monoclinic Ga₂Al₄P₃As₃ [#6], (001) plane strained biaxially by -1.5% by r2SCAN meta-GGA -> conduction-band effective mass 0.33 m0
tetragonal Cs₄KCuO₂Te [#123] by r2SCAN meta-GGA -> conduction-band effective mass 0.48 m0
monoclinic PbCdSSe [#8], constrained to the PbHgSSe lattice by DFT (PBEsol) -> conduction-band effective mass 0.22 m0
monoclinic PbTiAs₂O₈ [#12], (010) plane strained biaxially by +4.5% by r2SCAN meta-GGA -> conduction-band effective mass 1.37 m0